DFT results

We ran r²SCAN on WPN (10-14) (P-6m2) and found that its surface energy γ is 1.88 J/m2.
When Lu<sub>2</sub>NiGe<sub>6</sub> (11-1) (C2/m) (NM calculation) is calculated with r²SCAN, the surface energy γ is 1.18 J/m2.
When Zr<sub>4</sub>MoGe<sub>3</sub> (100) (I4/mcm) is calculated with r²SCAN, the surface energy γ is 2.03 J/m2.
When the (010) surface of HfTi3O8 (P2/c) is calculated with r2SCAN+rVV10, the surface energy γ is 1.17 J/m2.
We ran r²SCAN on Y<sub>2</sub>AlSi<sub>2</sub> (121) (Immm) and found that its surface energy γ is 1.19 J/m2.
When Ba<sub>2</sub>PtAu<sub>2</sub> (111) (Cmce) is calculated with r²SCAN, the surface energy γ is 0.44 J/m2.
We ran r²SCAN on the (010) surface of PdPtIn2 (Cmcm) and found that its surface energy γ is 0.80 J/m2.
We ran r²SCAN on the (101) surface of MnGa3 (P42/mnm) and found that its surface energy γ is 1.04 J/m2.